According to r2SCAN+rVV10, CsRa2LuS4 [Cmmm] has a total (electronic + ionic) dielectric constant of 14.0.

At the r²SCAN level, zircon-type lutetium vanadate shows a total (electronic + ionic) dielectric constant of 11.6.

According to r2SCAN+rVV10, chalcopyrite CdSiAs2 [I-42d] has a total (electronic + ionic) dielectric constant of 13.7.

According to r2SCAN+rVV10, KTaSiS5 [P1] has a total (electronic + ionic) dielectric constant of 16.8.

At the r2SCAN+rVV10 level, diindium trisulfide (In2S3) [Pbcn] shows a total (electronic + ionic) dielectric constant of 19.3. Experiment gives In2S3 (β, I41/amd) a static permittivity of 13.5 (300 K, n-type).

At the r²SCAN level, bismuth orthotantalate (BiTaO4) [P2/c] shows a total (electronic + ionic) dielectric constant of 49.0. In experiments on BiTaO4 (phase not stated), the static permittivity is 43.5 (ceramic, microwave frequency).

At the r2SCAN+rVV10 level, digallium trisulfide (Ga2S3) [Cmc21] shows a total (electronic + ionic) dielectric constant of 10.0. In the lab, Ga2S3 (γ, F-43m) shows a static permittivity of 7.5 (298 K, infrared reflectivity).

At the r²SCAN level, Rb2WO4 [C2/m] shows a total (electronic + ionic) dielectric constant of 6.2.

At the r2SCAN+rVV10 level, BaLa2Se4 [I-42d] shows a total (electronic + ionic) dielectric constant of 19.5.

According to r²SCAN, Na2WS4 [I-42m] has a total (electronic + ionic) dielectric constant of 8.3.

At the HSE level, Li4BN2(N3) [Cmmm] shows a total (electronic + ionic) dielectric constant of 5.6.

According to r2SCAN+rVV10, NaSnP [P63mc] has a total (electronic + ionic) dielectric constant of 13.3.